Computed values

triclinic Ag1 In1 Mn1 S3 (P1, triclinic), (001)-plane biaxial strain: -1% by DFT-HSE06 → magnetic moment 0.00 μB per atom